According to r²SCAN+rVV10, the etch step (*O)2Si(OH)2 + HF(g) → (*O)2SiF(OH) + H2O(g) (HF replacing OH) on amorphous SiO$_{2}$ surface bearing 4.1 OH per square nanometre (starting geometry around one Si atom: Si-O bonds of 1.60, 1.63, 1.64 and 1.64 Å, in a cell of 1.45 nm²) (remark: not checked against measurements; one patch of a glass that a learned potential made; one site of one small amorphous model; the surface is metastable, as it has a lower form) has an E$_{ads}$ before reaction (negative = bound) of -0.78 eV.
At the DFT-r2SCAN level, an O atom (bonded to 1 Ga and 3 Zn; 3.10 Å from the defect) at an O vacancy (charge 0; the missing O was bonded to 2 In and 2 Zn; nearest metals Zn at 1.4 Å, In at 1.8 Å, Zn at 2.3 Å, In at 3.1 Å and Zn at 3.2 Å) in amorphous oxide with a metal composition of In:Ga:Zn = 1:3:2 (remark: such values missed their lab check; a learned potential made the glass; the sign means little, as η is near 1) shows a ¹⁷O quadrupole coupling C_Q (eQV_zz/h) of 2.17 MHz and an EFG tensor asymmetry of 0.92.
According to rev-vdW-DF2, the reaction Al(N(CH3)2)3* → Al(N(CH3)2)2* + N(CH3)2* on Al-terminated RuAl(100) precovered with 14.9 Al per nm² (A = 1.61 nm²) (remark: the layer is metastable) has a transition-state Al–N bond length for the bond being broken of 3.39 Å, an imaginary frequency of the transition state (magnitude, rigid slab) of 53 cm⁻¹, a net Bader charge of the adsorbate at the transition state of -1.06 e and a zero-point vibrational energy correction to the forward reaction barrier of -0.05 eV.
According to LDA on r²SCAN+rVV10 geometries, a wurtzite Al$_{0.67}$Sc$_{0.33}$N(0001) capacitor with Co(0001) electrodes under short-circuit boundary conditions (8 cation layers thick, ordered alloy with zigzag minority-cation chains, hcp Co strained to match the film, single domain, abrupt interfaces) (remark: the same calculation in HSE06 missed its lab check; an electrode reconstructed) has an n-type SBH (polarization away from the interface) of 1.18 eV, an electron injection barrier at the electrode to which the polarization points of 1.23 eV, a hole barrier height for polarization directed away from the interface of 1.60 eV and a φ$_{Bp}$ at the interface where P points from the film into the electrode of 1.54 eV.
According to r²SCAN on HSE06 geometries, a tungsten-on-hafnium substitution in ordered Hf$_{0.5}$Zr$_{0.5}$O$_{2}$ (Pc) (polar orthorhombic phase, Hf and Zr in alternate (001) planes, charge 0, spin 1, about C1 symmetry, nucleus: Zr with 7 O at 2.04 to 2.26 Å, 3.44 Å from the atom with the most spin) (remark: not checked against measurements) has a ⁹¹Zr quadrupole coupling constant C$_{Q}$ of 20.1 MHz.
At the harmonic transition-state theory on optB88-vdW//rev-vdW-DF2 level, the acac-release step BHOC(CH$_{3}$)(CHC(CH$_{3}$)(O))* ⟶ acac* + BH* at the Rh(100) surface (acac: acetylacetonate) (remark: the same calculation in rev-vdW-DF2 missed its lab check on barriers; a lower path, on which other bonds change too, may exist; the barrier may be far too high, as the path may not begin at the reactant's lowest pose; further bonds break past the saddle) shows a log10 of the reverse rate constant in s⁻¹ at 300 °C, per site at unit coverages of 3.2.
At the r²SCAN on r²SCAN+rVV10 geometries level, a Cl atom (bonded to Si; accepting 2 H bonds from O) of intact adsorbed Si2Cl6 on β-Si$_{3}$N$_{4}$(0001) surface with 6.0 OH and 6.0 NH groups per nm² (surface concentration Γ = 0.67 nm⁻²) (remark: the surface is metastable, as it has a lower form; partly dissociated, with a bond stretched by over 18%; a bond of the surface opens) shows a Bader atomic charge q(Cl) in the electronic ground state of -0.72 e, a Cl Bader charge (core-hole state, incl. hole charge) of 0.00 e and a change in adsorbate Bader electron population from the ground state to the core-hole state (overestimates electron transfer) of 0.14.
At the DFT-r2SCAN level, a Zn atom (bonded to 4 O; 3.81 Å from the defect) at an O vacancy holding one H (charge +1; as H on metal; the missing O was bonded to 3 Ga; nearest metals Ga at 1.9 Å, Ga at 2.4 Å, Ga at 2.8 Å, Zn at 2.9 Å and Zn at 3.4 Å) in amorphous Ga-Zn-O with Ga:Zn = 1:1 (remark: such values missed their lab check; a learned potential made the glass) shows a ⁶⁷Zn C_Q of -30.0 MHz and an EFG tensor asymmetry of 0.84.
According to r²SCAN+rVV10 on r²SCAN geometries, the recoil ejection of Ga from the surface of bare GaN(10$\bar{1}$0) slab (Ga atom 0.26 Å below the topmost atom, with 3 Ga-N bonds to the surface, recoil along the outward surface normal, 0.99 nm² cell, 0 K) (remark: not checked against measurements) has an unrelaxed removal energy of neutral Ga (all atoms fixed) of 9.19 eV.
At the DFT-PBEsol level, Si on Hf's site in a stack of monoclinic HfO$_{2}$(001) between TaC(001) electrodes (3.2 Å from the electrode's outer plane at interface 1, in the monoclinic HfO2, at a site bonded to 1 C + 5 O, 7.5×10¹³ per cm²) (remark: one site in one model; the defect moves or rebonds away from this site; includes another atom's leaving its site; includes a wider rearrangement of the stack; not checked against measurements) shows an E$_{form}$ at the electrode E$_{F}$ (vs. Si and hcp Hf) of 2.21 eV.
At the r²SCAN-D4/SMD//B3LYP-D4 with no outer waters and a literature proton hydration energy level, the aqueous half-reaction [Ce(NO3)(H2O)8]³⁺ + e⁻ ⇌ [Ce(NO3)(H2O)7]²⁺ + H2O (ligand, in any protonation state: nitrate) (remark: the same calculation in ωB97M-V/SMD missed its lab check; the method's mean absolute error on like measurements is 0.26 V; Ce's f orbital was held fixed, which can move it by several kJ/mol) shows a standard electrode potential vs SHE of 1.77 V.
At the DFT-HSE06 level, a carbon-on-oxygen substitution adjacent to a titanium-on-hafnium substitution in ferroelectric orthorhombic hafnium oxide (charge -1, spin 1/2, on the O site with 3 Hf at a mean 2.10 Å, about C1 symmetry, nucleus: Hf with 6 O at 2.03 to 2.29 Å and 1 C at 2.25 Å, 2.25 Å from the atom with the most spin) (remark: hardly checked against measurements for such a metal; this charge is never the stable one; the electron may be partly the host's own; the isotropic part lacks core polarization) shows a ¹⁷⁷Hf isotropic hyperfine parameter a$_{iso}$ of -5.94 MHz and a ¹⁷⁷Hf dipolar HFC A$_{dip}$ (A∥ = A$_{iso}$ + 2A_dip) of 1.15 MHz.